First-principles data

At the PBEsol on r2SCAN geometries level, Ir_i in amorphous Ni55W45 (atom relaxed after insertion at the largest voids, unweighted mean over sites) (remark: not checked against measurements; a learned potential made the glass) shows an E_sol vs. bulk Ir of -0.37 eV and an E_sol at the TS of the minimum-barrier hop (vs. bulk Ir) of 1.93 eV.
At the LAK on r2SCAN geometries level, an O atom (bonded to 4 In; 3.55 Å from the defect) at interstitial H (charge +1; as a hydroxyl; nearest metals In at 2.6 Å, In at 2.7 Å, In at 2.8 Å, Ga at 2.9 Å and In at 3.5 Å) in amorphous In-Ga oxide (In:Ga = 3:1) (remark: such values missed their lab check; a learned potential made the glass) shows a ¹⁷O quadrupole coupling C_Q (eQV_zz/h) of 1.90 MHz.
According to CCSD(T)//ωB97X-D3(BJ), gaseous MoMe (name: methylmolybdenum) (remark: not checked against measurements) has a vertical ionization potential of 7.38 eV, an adiabatic ionisation energy of 7.36 eV, a vertical electron affinity (VEA) of 0.60 eV, an electron affinity E(optimized neutral) − E(optimized anion) of 0.63 eV and a vertical detachment energy (VDE) of the anion of 0.61 eV.
According to PBEsol, substitutional Cl on Si sites at the CoSi(001)/TiN(111) interface (B20 CoSi, Ti-terminated TiN) (one solute per 1.15 nm² of interface, lattice-matched at 6:15 surface cells with a 0° twist, mismatch strain of 1.5% and -2.4% taken up by TiN) (remark: not checked against measurements; an idealized interface, with no sites tried inside the TiN; the interface was relaxed in a higher electronic state) has a ΔE_seg for the lowest-energy segregation site, bulk CoSi substitutional reference (negative = attractive) of -2.25 eV.